{"formula": "Ag2InBi3", "sg": "Amm2", "xc": "r²SCAN", "longest Bi–X distance (X = first-shell neighbor) [Å]": 3.585}
{"formula": "BiO2", "sg": "C2/c", "case": "+2% biaxial strain in the (001) plane", "xc": "r²SCAN", "longest Bi–X distance (X = first-shell neighbor) [Å]": 2.314, "strain perpendicular to the (001) plane [%]": -1.985}
{"formula": "Ba2 Bi1 K1 O5", "sg": "Immm", "xc": "HSE06", "longest Bi–X distance (X = first-shell neighbor) [Å]": 2.136}
{"formula": "Bi6 S2 Te7", "sg": "C2/m", "case": "-1.5% (100) biaxial strain", "xc": "r2SCAN+D3(BJ)", "longest Bi–X distance (X = first-shell neighbor) [Å]": 3.274, "strain perpendicular to the (100) plane [%]": 1.288}
{"formula": "Au1 Bi1 Cs2", "sg": "Cmcm", "case": "-1.5% (100) biaxial strain", "xc": "HSE06", "longest Bi–X distance (X = first-shell neighbor) [Å]": 2.741, "strain perpendicular to the (100) plane [%]": 0.767}
{"formula": "bismuthinite (Bi2S3)", "xc": "r2SCAN+D3(BJ)", "longest Bi–X distance (X = first-shell neighbor) [Å]": 3.407}
{"formula": "Bi1 Ca1 Co1 La2", "sg": "Imma", "case": "-1% (001) biaxial strain", "xc": "r²SCAN", "longest Bi–X distance (X = first-shell neighbor) [Å]": 3.831, "strain perpendicular to the (001) plane [%]": 0.655}
{"formula": "As2 Bi1 Ca4 Mg2 Sb1", "sg": "Cm", "case": "+0.5% strain applied along the [001] axis", "xc": "r²SCAN", "longest Bi–X distance (X = first-shell neighbor) [Å]": 3.306}
{"formula": "Bi-IV", "sg": "Cmce", "case": "-2.25% biaxial strain in the (010) plane", "xc": "PBEsol", "longest Bi–X distance (X = first-shell neighbor) [Å]": 3.625, "strain perpendicular to the (010) plane [%]": 2.442}
{"formula": "Bi1 Cu1 O8 W2", "sg": "P1", "case": "pressure: 10 GPa", "xc": "PBEsol", "longest Bi–X distance (X = first-shell neighbor) [Å]": 2.388, "ΔV/V [%]": -14.72}